Sc2Mo in P4/nmm by r2SCAN -> lightness (L*) 76, colour parameter a* -1, yellowness (b*) 2, CIELAB chroma 2
Ca2CuGeSi2 in Fmmm by r2SCAN -> lightness (L*) 72, colour parameter a* -1, yellowness (b*) -4, CIELAB chroma 4
RuB in P$\bar{6}$m2 by r2SCAN -> lightness (L*) 73, colour parameter a* 2, yellowness (b*) 4, CIELAB chroma 4
LaZr2Ga2 in I4/mmm by r2SCAN -> lightness (L*) 75, colour parameter a* -5, yellowness (b*) 1, CIELAB chroma 5
AuPdLa$_{2}$ in Amm2 by r2SCAN -> lightness (L*) 74, colour parameter a* 0.00, yellowness (b*) 7, CIELAB chroma 7
GaPd$_{2}$Sc$_{4}$ in R$\bar{3}$m by r2SCAN -> lightness (L*) 72, colour parameter a* 4, yellowness (b*) 5, CIELAB chroma 7
ScZrMn4 in F-43m by r2SCAN -> lightness (L*) 78, colour parameter a* 3, yellowness (b*) 1, CIELAB chroma 3
Al$_{8}$Pd$_{2}$Ir in C2/m by r2SCAN -> lightness (L*) 79, colour parameter a* 2, yellowness (b*) 1, CIELAB chroma 2
AgPt$_{3}$Y$_{2}$Ge$_{4}$ in P$\bar{4}$m2 by r2SCAN -> lightness (L*) 72, colour parameter a* 8, yellowness (b*) 2, CIELAB chroma 8
YMgInAl in Pmmm by r2SCAN -> lightness (L*) 84, colour parameter a* -2, yellowness (b*) -1, CIELAB chroma 2
Pd$_{7}$Ge in Fm$\bar{3}$m by r2SCAN -> lightness (L*) 85, colour parameter a* 0.00, yellowness (b*) 9, CIELAB chroma 9
AlIrY$_{4}$ in F$\bar{4}$3m by r2SCAN -> lightness (L*) 77, colour parameter a* -3, yellowness (b*) -4, CIELAB chroma 5
Al$_{2}$Au$_{4}$Y$_{3}$ in Amm2 by r2SCAN -> lightness (L*) 78, colour parameter a* 1, yellowness (b*) 1, CIELAB chroma 1
Al$_{3}$Zr$_{5}$P in P6$_{3}$/mcm by r2SCAN -> lightness (L*) 76, colour parameter a* 0.00, yellowness (b*) 4, CIELAB chroma 4
Os$_{2}$Ca$_{2}$I in P6$_{3}$/mmc by r²SCAN+rVV10 -> lightness (L*) 61, colour parameter a* 0.00, yellowness (b*) 5, CIELAB chroma 5
SnPtNi$_{2}$ in Fm$\bar{3}$m by r2SCAN -> lightness (L*) 79, colour parameter a* -1, yellowness (b*) 16, CIELAB chroma 16